DFT results

trisilylamine adsorbed on bare Pt(111), coverage 0.94 per nm², reacted: split into Si3NH3 (on Pt) and 6 × H (on Pt), 6 Si-H bonds opened by vdW-DF2 => shortest Si_ads–Pt_surf bond distance 2.35 Å